Computed values

MgCo6Ga6 (space group P6/mmm) / DFT (PBEsol) / density 7.934 g/cm^3 / nearest-neighbor distance averaged over all atoms 2.463 angstrom / lattice parameter along the a axis 4.923 angstrom / c lattice constant 7.939 angstrom / mean first-shell distance at the Ga site 2.497 angstrom
Pb5Se2Te3 (space group R-3m) / DFT (r2SCAN) / density 8.029 g/cm^3 / nearest-neighbor distance averaged over all atoms 3.180 angstrom / lattice parameter along the a axis 4.520 angstrom / c lattice constant 55.30 angstrom / average distance from the Pb site to its 6 nearest neighbors 3.196 angstrom
ZrNb$_2$GeO$_8$ (space group Pmm2, no. 25) / DFT (PBEsol) / density 6.212 g/cm^3 / nearest-neighbor distance averaged over all atoms 1.998 angstrom / lattice parameter along the a axis 3.484 angstrom / b-axis lattice constant 3.531 angstrom / c lattice constant 10.38 angstrom / average distance from the Ge site to its 4 nearest neighbors 2.024 angstrom
InAgRb$_2$Br$_6$ (space group Fm$\bar{3}$m, no. 225), biaxially strained by +1.2% in the (001) plane / DFT (PBEsol) / density 4.466 g/cm^3 / nearest-neighbor distance averaged over all atoms 2.921 angstrom / shortest Br–X distance (X in the first shell) 2.688 angstrom / maximum first-shell Br–neighbour separation r$_{max}$ 2.802 angstrom / lattice strain perpendicular to the (001) planes -0.942 %
NiCdMgO$_3$ (space group Cmcm, no. 63) / DFT (PBEsol) / density 5.936 g/cm^3 / nearest-neighbor distance averaged over all atoms 2.030 angstrom / lattice parameter along the a axis 3.989 angstrom / b-axis lattice constant 15.92 angstrom / c lattice constant 4.288 angstrom / average distance from the Ni site to its 4 nearest neighbors 2.030 angstrom
Au$_3$FeZr$_2$ (space group R$\bar{3}$m, no. 166) / DFT (PBEsol) (remark: doubtful) / density 13.31 g/cm^3 / nearest-neighbor distance averaged over all atoms 2.749 angstrom / lattice parameter along the a axis 5.297 angstrom / c lattice constant 12.78 angstrom / average distance from the Au site to its 12 nearest neighbors 2.865 angstrom
YInScN$_3$ (space group P$\bar{3}$m1, no. 164) / DFT (PBE) / density 6.146 g/cm^3 / nearest-neighbor distance averaged over all atoms 2.346 angstrom / lattice parameter along the a axis 3.347 angstrom / c lattice constant 16.19 angstrom / average distance from the Y site to its 6 nearest neighbors 2.390 angstrom
triiron silicide (space group P6$_3$/mmc, no. 194) / DFT (PBEsol) / density 7.559 g/cm^3 / nearest-neighbor distance averaged over all atoms 2.463 angstrom / lattice parameter along the a axis 4.930 angstrom / c lattice constant 4.084 angstrom / average distance from the Si site to its 12 nearest neighbors 2.476 angstrom [expt.: Fe3Si (D0_3, Fm-3m): density = 7.25 g/cm³ (from lattice parameters)]
MgSnSeTe (space group P-6m2) / r2SCAN+D3(BJ) / density 4.100 g/cm^3 / nearest-neighbor distance averaged over all atoms 2.724 angstrom / lattice parameter along the a axis 4.465 angstrom / c lattice constant 16.40 angstrom / average distance from the Mg site to its 3 nearest neighbors 2.691 angstrom
antiperovskite GaCo$_3$N / DFT (PBEsol) / density 8.571 g/cm^3 / nearest-neighbor distance averaged over all atoms 2.001 angstrom / lattice parameter along the a axis 3.696 angstrom / average distance from the Co site to its 2 nearest neighbors 1.848 angstrom
ScInO$_3$ (space group R3, no. 146) / DFT (PBEsol) / density 5.358 g/cm^3 / nearest-neighbor distance averaged over all atoms 2.085 angstrom / lattice parameter along the a axis 5.445 angstrom / c lattice constant 15.05 angstrom / average distance from the Sc site to its 6 nearest neighbors 2.131 angstrom
tungsten dioxide (space group Pa$\bar{3}$, no. 205) / DFT (PBEsol) / density 11.73 g/cm^3 / nearest-neighbor distance averaged over all atoms 2.030 angstrom / lattice parameter along the a axis 4.963 angstrom / average distance from the W site to its 6 nearest neighbors 2.030 angstrom [expt.: WO2 (P21/c): density = 11.05 g/cm³]